Calculated properties

In experiments on BN (P63/mmc), the thermal conductivity is 60 W/(m K) (hexagonal, ceramic). Boltzmann equation in r2SCAN+rVV10 gives h-BN (P63/mmc) a fractional contribution of intermode tunnelling to κ_ph at T = 300 K from the phonon Boltzmann equation in r2SCAN of 0.00 %, a κ_ph anisotropy ratio (max/min, 300 K, r2SCAN-BTE) of 44.33, a lowest principal lattice thermal conductivity at 300 K from the phonon Boltzmann equation with r2SCAN force constants of 6.65 W/mK, a mean ratio of phonon line width to phonon frequency at 300 K (DFT-BTE, r2SCAN) of 0.50 % and a mean phonon thermal conductivity κ_ph at 300 K calculated using r2SCAN with van der Waals corrections of 198.6 W/mK.
r2SCAN+rVV10 gives Sc₆OsTe₂ (P6̄2m) a formation energy per atom of -0.79 eV/atom.